Simulation summary

| Compound | Space group | Case | Method | Remark | Result | observed |
|---|---|---|---|---|---|---|
| S$_{2}$Se$_{4}$Sn$_{3}$ | P$\bar{3}$m1, #164 | (0001) plane strained biaxially by +1.5% | PET-OMAD-S+D3(BJ) (machine-learned potential) | doubtful: it relaxed to a cell whose proportions differ from the given one's by over 8%; without LO-TO splitting | highest zone-center phonon frequency 303 cm-1 | - |
| ZnSnSb2 | I-42d | -1% uniaxial strain along [110] | r²SCAN | - | mean transverse strain 0.247 % | - |
| ZrV3C4 | Pmmm | - | GGA-PBEsol | without LO-TO splitting | highest zone-center phonon frequency 783 cm-1 | - |
| CdSe$_{7}$Zn$_{6}$ | R3m, #160 | - | Stillinger-Weber (force field) | - | elastic constant C44 24.43 GPa; Poisson's ratio (Hill average) 0.302; longitudinal speed of sound in a polycrystal 4.332 km/s; transverse speed of sound in a polycrystal 2.305 km/s; elastic Debye temperature 268.0 K | - |
| chalcopyrite CuInSe2 | I-42d | - | M05 | - | calculated band gap 1.68 eV | band gap 1.02 eV (chalcopyrite) |
| Al$_{2}$PtRu$_{2}$Ti | Cmmm, #65 | - | PET-OMat-S (machine-learned potential) | without LO-TO splitting | highest zone-center phonon frequency 336 cm-1 | - |
| Al$_{3}$PdRu$_{2}$ | Cmmm, #65 | - | SevenNet-l3i5 (machine-learned potential) | - | bulk modulus 186 GPa | - |
| AgCu$_{2}$Nb | P4/mmm, #123 | - | HSE | - | formation energy 0.15 eV/atom | - |
| NiPd$_{5}$V$_{2}$ | I4/mmm, #139 | - | DFT-LDA | doubtful: it includes the strain energy of another functional's geometry | energy of mixing from VPd3 and VNi3 in the Pm-3m structure 35.70 meV/atom | - |
| At$_{3}$Ga$_{2}$ | I4$_{1}$/amd, #141 | - | r²SCAN | - | volume 37.8 Å³/atom | - |
| NbRh$_{2}$Zn | I4/mmm, #139 | - | GGA-PBEsol | - | lowest optical phonon at the zone centre (negative if imaginary) 153.3 cm⁻¹; resistivity from phonons at 300 K (in the basal plane) 27.57 μΩ cm; resistivity from phonons at 300 K (along c) 6.363 μΩ cm; electron-phonon coupling constant λ 0.256; electrons' mean free path at 300 K 10.73 nm | - |
| Y2ScInN4 | Cmmm | at 8 GPa | GGA-PBEsol | doubtful | mean electronic relative permittivity 10.14; long-wavelength refractive index (mean over directions) 3.184 | - |
| Al$_{2}$Co$_{5}$La | I4/mmm, #139 | - | optB88-vdW | doubtful: it includes the strain energy of another functional's geometry | formation energy -0.09 eV/atom | - |
| Ba2SrS3 | P-3m1 | - | GGA-PBEsol | - | elastic constant C13 34.62 GPa; elastic constant C33 76.72 GPa; elastic constant C44 37.68 GPa; Poisson's ratio (Hill average) 0.254; longitudinal speed of sound in a polycrystal 4.517 km/s; transverse speed of sound in a polycrystal 2.595 km/s | - |
| ScInS2 | R3m | - | PET-OMat-S (machine-learned potential) | - | lowest optical phonon at the zone centre (negative if imaginary) 47.38 cm⁻¹ | - |
| In3Al3As2N3Sb | Cm | - | PET-OMAD-S (machine-learned potential) | - | volume 19.1 Å³/atom | - |